Simulation summary

We ran HSE06, as a correction to r2SCAN+rVV10 on V2O5·3H2O(001) surface in C2 and found that its HSE06 ionization potential is 9.70 eV.
When MgMoO4(0001) surface in R-3 is calculated with HSE06, as a correction to r2SCAN+rVV10, the HSE06 ionization potential is 10.02 eV and the electron affinity χ of the lowest-energy surface calculated with HSE06 is 4.75 eV.
When the (001) surface of Ba2CuScO3Te in P4/nmm is calculated with HSE06, as a correction to r2SCAN+rVV10, the HSE06 ionization potential is 2.35 eV and the electron affinity χ of the lowest-energy surface calculated with HSE06 is 0.26 eV.
When the (100) surface of SrCu2O2 in I41/amd (against: GaAs) is calculated with HSE06, as a correction to r2SCAN+rVV10, the HSE06 ionization potential is 4.43 eV and the electron affinity χ calculated with HSE06 is 1.29 eV.
We ran HSE06, with the vacuum from r2SCAN+rVV10 on the (0001) surface of Li2HfCl6 in R-3 and found that its HSE06 ionization potential is 8.88 eV and its electron affinity χ of the lowest-energy surface calculated with HSE06 is 3.49 eV.
When the (001) surface of Bi5InO6(NO3)4F2 in P2 is calculated with HSE06, as a correction to r2SCAN+rVV10, the HSE06 ionization potential is 8.98 eV and the electron affinity χ of the lowest-energy surface calculated with HSE06 is 5.14 eV.
We ran HSE06, as a correction to r2SCAN+rVV10 on the (0001) surface of Ba2Sr4Cd3Mo3O18 in P-3 (against: GaAs) and found that its HSE06 ionization potential is 5.87 eV and its electron affinity χ calculated with HSE06 is 2.09 eV.
When the (3-2-12) surface of Ba6BiAl(BO3)6 in R-3 (against: Si) is calculated with HSE06, as a correction to r2SCAN+rVV10 (remark: about 0.6 eV less on a face of like energy), the HSE06 ionization potential is 5.95 eV and the electron affinity χ calculated with HSE06 is 0.62 eV.
When calcium ferrite-type Al2CaO4(001) surface is calculated with HSE06, as a correction to r2SCAN+rVV10 (remark: about 2.4 eV less on a face of like energy), the HSE06 ionization potential is 7.62 eV and the electron affinity χ calculated with HSE06 is 0.85 eV.
We ran HSE06, as a correction to r2SCAN+rVV10 on O8W2Zr(001) surface in P-1 and found that its HSE06 ionization potential is 9.90 eV and its electron affinity χ calculated with HSE06 is 6.93 eV.
We ran HSE06, as a correction to r2SCAN+rVV10 on the (110) surface of Cs2MgGeSe4 in I-42m and found that its HSE06 ionization potential is 3.62 eV and its electron affinity χ of the lowest-energy surface calculated with HSE06 is 0.62 eV.
When pyrochlore Ca2O7Ta2(211) surface (against: GaAs) is calculated with HSE06, as a correction to r2SCAN (remark: a learned potential puts a cut that couldn't be used 0.17 J/m² lower), the HSE06 ionization potential is 5.71 eV and the electron affinity χ calculated with HSE06 is 1.93 eV.